As1 Hf6 Mn1 P1 (P-6, no. 174) by MACE-MPA-0 (machine-learned potential) => compression modulus 140 GPa
Au1 Cu2 Ta3 Zn6 (Cmmm, no. 65) by r2SCAN meta-GGA => compression modulus 152 GPa
Ag4 Au2 Cu1 (Immm, no. 71) by DFT (PBEsol) => compression modulus 140 GPa
Ag3 Ba1 O6 Sr2 (C2/m, no. 12) by MACE-MPA-0 (machine-learned potential) => compression modulus 79 GPa
Ag1 Au3 In4 O8 (R-3m, no. 166) by SevenNet-l3i5+D3(BJ) (machine-learned potential) => compression modulus 126 GPa
Co3Ni2Cu5 (P3m1) by PET-OMat-S (machine-learned potential) => compression modulus 167 GPa
RbLiH2Cl4 (I222) by DFT (PBEsol) => compression modulus 14 GPa
Ga1 Mo1 O4 (I41md, no. 109) by PET-OMat-S (machine-learned potential) => compression modulus 198 GPa
As1 H2 Li4 P1 Sr2 (Amm2, no. 38) by r2SCAN meta-GGA => compression modulus 41 GPa
Al2 Hf1 Ti3 (P-3m1, no. 164) by DFT (PBEsol) => compression modulus 120 GPa
Bi1 Ga2 Sr5 (I4/mcm, no. 140) by PET-MAD-S 1.6 (machine-learned potential) => compression modulus 27 GPa
Hf3 Mg5 (P4/mmm, no. 123) by PET-OMat-S (machine-learned potential) => compression modulus 53 GPa
Ni2AgAl3 (P4/mmm) by MACE-MPA-0 (machine-learned potential) => compression modulus 126 GPa
Ge1 Si7 Ta1 W3 (P4mm, no. 99) by DFT (PBEsol) => compression modulus 217 GPa
Sc2TeSe (R3m) by PET-OMAD-S (machine-learned potential) => compression modulus 77 GPa
Au1 In3 Ti4 (P4/mmm, no. 123) by PET-OMAD-S (machine-learned potential) => compression modulus 105 GPa
Ni2AuIn (I-4m2) by DFT (PBEsol) => compression modulus 168 GPa
Mo1 Ru1 V1 (P4/nmm, no. 129) by DFT (PBEsol) => compression modulus 261 GPa
Nb1 Pd1 Si1 (P-62m, no. 189) by PET-OMat-S (machine-learned potential) => compression modulus 186 GPa
In2 Mg6 N1 (Fm-3m, no. 225) by PET-MAD-S 1.6 (machine-learned potential) => compression modulus 48 GPa
Cu1 F6 Ni1 (R-3, no. 148) by DFT (PBEsol) => compression modulus 46 GPa
Bi1 Cs1 Na2 (Pmmn, no. 59) by DFT (PBEsol) => compression modulus 11 GPa
Al3 Fe1 Mn1 Pt1 (I4/mmm, no. 139) by PET-OMat-S (machine-learned potential) => compression modulus 166 GPa
Hf2CrN3 (Immm) by MACE-MPA-0 (machine-learned potential) => compression modulus 217 GPa